Simulation summary

AlGaO6Sc2 in P-6m2, hexagonal
functional: DFT (LDA)
computed band gap: 3.12 eV